Computed values

[DFT (r2SCAN)] KMoBr₆ (#166): average volume per atom = 32.6 Å³ per atom
[DFT-PBEsol] Ir₄Pt₆Ni₂CuAu₃ (#1), P = 1.5 GPa: average volume per atom = 14.3 Å³ per atom
[hybrid DFT (HSE06)] orthorhombic Bi2Se3 (Pnma), -0.75% biaxial strain in the (001) plane: theoretical band gap = 1.54 eV; vs expt.: unstrained Bi2Se3 (tetradymite, R-3m): band gap = 0.27 eV (298 K)
[MACE-MPA-0 (machine-learned potential)] CoPdGeSi₃ (#160): lowest zone-center optical phonon frequency (negative if imaginary) = 74.99 1/cm
[DFT (r2SCAN)] In₅AlN₃As₃ (#156): density of states within about 0.4 eV of the Fermi energy = 0.078 states/eV per atom
[DFT (r2SCAN)] Ta₈Ru (#139): E_form = -0.14 eV/atom
[DFT (LDA)] C₄H₄N₈O₂ (#14), P = 6 GPa: theoretical direct band gap = 2.037 eV
[PET-OMAD-S (machine-learned potential)] Mo2Ga2C (P63/mmc): average volume per atom = 14.2 Å³ per atom
[r2SCAN+D3(BJ)] Ga8Se5S3 (P3m1), +1% biaxial strain in the (0001) plane: lattice parameter a = 3.726 angstrom, lattice parameter c = 31.52 angstrom, calculated density = 4.595 g cm⁻³, average nearest-neighbor distance ⟨dNN⟩ = 2.414 angstrom, smallest first-neighbour distance of sulfur = 2.371 angstrom, longest S–neighbour distance in the first coordination sphere = 2.372 angstrom
[DFT (LDA)] InBi₂ (#191), -0.8% [1-100] uniaxial strain: density of states within about 0.2 eV of the Fermi energy = 0.520 states/eV per atom
[DFT (LDA)] CaWSe₄ (#88): theoretical band gap = 0.39 eV
[r2SCAN+D3(BJ)] SbSe₂ (#5): average volume per atom = 27.3 Å³ per atom